Computed values

Within r²SCAN+rVV10, tetragonal ZrO2 in P42/nmc with non-compensating O vacancies at 1.56% of the O sites (clamped to the polar phase's (111) plane at 0% biaxial strain, in its own lowest orientation, Zr32O63 cell) is found to have an effective coordination number of Zr of 6.5, a mean bond length of Zr of 2.154 Å, an effective coordination number of O of 3.3 and a mean bond length of O of 2.154 Å.
Within r²SCAN+rVV10, monoclinic HfO2 in P21/c symmetry with an Zr fraction of 25% on the cation sites, dopants occupying neighbouring cation planes in turn, the planes normal to c of the polar phase (stress-free, Hf24Zr8O64 cell) is found to have an effective coordination number of Zr of 6.7, a mean bond length of Zr of 2.139 Å, an effective coordination number of Hf of 6.7, a mean bond length of Hf of 2.127 Å, an effective coordination number of O of 3.4 and a mean bond length of O of 2.131 Å.
Within r²SCAN+rVV10, polar orthorhombic (Pca21) ZrO2 ((111) film at 0% biaxial strain) is found to have an effective coordination number of Zr of 6.8, a mean bond length of Zr of 2.147 Å, an effective coordination number of O of 3.4 and a mean bond length of O of 2.145 Å.
polar orthorhombic (Pca21) ZrO2 with N on 3.12% of the anion sites and compensating vacancies on 1.56% of the O sites ((111) film at -2% biaxial strain, Zr32O61N2 cell) was studied in r²SCAN+rVV10, where its effective coordination number of Zr equals 6.7, its mean bond length of Zr equals 2.133 Å, its effective coordination number of O equals 3.4, its mean bond length of O equals 2.133 Å, its effective coordination number of N equals 3.9 and its mean bond length of N equals 2.121 Å.